Calculated properties

## MgBeMn4Se6 (P3m1)
DFT (r2SCAN) results
heat of formation: -0.95 eV per atom